Calculated properties

PBE+D3(BJ) gives ordered In0.375Ga0.625Te0.25Se0.25S0.5 (P3m1) (remark: doubtful: the cell and its end members may not have kept one structure) an excess enthalpy over a mechanical mixture of P3m1 In4TeSeS2 and P3m1 Ga4TeSeS2 of 27.59 meV/atom.